First-principles data

S-for-N substitution at a threefold N bonded to three Ga, close to the interface between Si3N4 and the polar faces of GaN, 1.1 Å from the Si3N4/N-face GaN(000-1) interface (interface 2), on the GaN side
functional: DFT-r2SCAN
remark: one site in one model; shallow levels aren't counted
stable charge across the gap of GaN: 0.00 e

gallium on the aluminum site near the Al2O3/GaN(0001) interface, 4.9 Å deep in a-Al2O3 on N-face GaN (000-1), interface 2, 5 O neighbours
functional: DFT-HSE06
remark: one site in one model; shallow levels aren't counted
stable charge across the gap of GaN: 0.00 e

Mg on Ga's site with added H near the interface of SiO2 on the polar faces of GaN, 3.5 Å from the SiO2/Ga-face GaN(0001) interface (interface 1), on the GaN side
functional: DFT-HSE06
remark: one site in one model; shallow levels aren't counted
stable charge across the gap of GaN: 0.00 e